First-principles data

formula	space group	system	functional	remark	result	lab value
Al3 As7 Ga1 In3	R3m, #160	using the In₃GaAl₃Sb₇ cell parameters	GGA-PBEsol	-	calculated energy band gap 0.00 eV	-
Al1 As1 In3 P2 Sb1	P1, #1	-	GGA-PBEsol	without LO-TO splitting	top zone-centre optical mode 404 1/cm	-
wurtzite MgSe	P63mc	+2% biaxial strain in the (0001) plane	HSE	-	calculated minimum direct energy gap 3.397 eV	unstrained MgSe (zinc blende, F-43m): band gap 4.05 eV (300 K)
Ga2 Mn1 Ni3	P3̄m1, #164	under biaxial strain of +0.75% in the (0001) plane	r²SCAN	-	net spin moment 0.78 μ_B/atom	-